PBEsol gives CaPd3P (Pm-3m) a formation energy from the elements of -0.7 eV per atom.
r²SCAN gives Tl4GeO4 (P-421c) a formation energy from the elements of -1.1 eV per atom.